DFT results

the gas-phase reaction SnH3(NiPr2) → SnH3(NHiPr) + propene was studied in transition-state theory on PBE0-D3(BJ) (remark: not checked against measurements), where its log10(k∞/s⁻¹) at 200 °C equals -14.2, its log10(k∞/s⁻¹) at 300 °C equals -9.4 and its log10(k∞/s⁻¹) at 400 °C equals -5.9.
Within transition-state theory on CCSD(T)//PBE0-D3(BJ), the gas-phase reaction SnCl3(OEt) → SnHCl3 + MeCHO (remark: not checked against measurements) is found to have a log10(k∞/s⁻¹) at 200 °C of -10.5, a log10(k∞/s⁻¹) at 300 °C of -6.3 and a log10(k∞/s⁻¹) at 400 °C of -3.3.
Within transition-state theory on PBE0-D3(BJ), the gas-phase reaction Se(NiPr2)2 → SeH(NiPr2) + iPrN=CMe2 (remark: not checked against measurements) is found to have a log10(k∞/s⁻¹) at 200 °C of -4.2, a log10(k∞/s⁻¹) at 300 °C of -1.1 and a log10(k∞/s⁻¹) at 400 °C of 1.1.
Within transition-state theory on PBE0-D3(BJ), the gas-phase reaction PbEt2 → PbHEt + C2H4 (remark: not checked against measurements; the saddle lies below the separated products) is found to have a log10(k∞/s⁻¹) at 200 °C of 2.0, a log10(k∞/s⁻¹) at 300 °C of 4.0 and a log10(k∞/s⁻¹) at 400 °C of 5.4.
the gas-phase reaction SiH3(iPr) → SiH2 + C3H8 was studied in transition-state theory on PBE0-D3(BJ) (remark: not checked against measurements), where its log10(k∞/s⁻¹) at 200 °C equals -16.5, its log10(k∞/s⁻¹) at 300 °C equals -11.2 and its log10(k∞/s⁻¹) at 400 °C equals -7.5.